compound	symmetry	system	method	remark	result	observed
Ge9Si7	Pm	neutral Ge vacancy (site 8 of 9), 32-atom cell	PBEsol	-	mean outward relaxation of the nearest neighbours around the defect -0.351 Å; maximum displacement of a host atom from its unrelaxed position 0.398 Å	-
HfTi2N3	I4/mmm	-	PBEsol	-	average DOS within approximately ±0.2 eV of the Fermi level 0.360 states/eV per atom	-
NbGe$_2$	P6$_2$22, #180	-	r²SCAN+rVV10	doubtful: it includes the strain energy of another functional's geometry	formation energy per atom -0.36 eV per atom	formation enthalpy = -87.1 kJ/mol (hexagonal, 298 K, derived from disproportionation temperature and thermodynamic data)
Ta$_2$PdS$_6$	C2/m, #12	neutral Pd on the Ta site (Pd$_{Ta}$), 27-atom cell, from the pure elements	PBE+D3(BJ)	-	formation energy 4.41 eV	-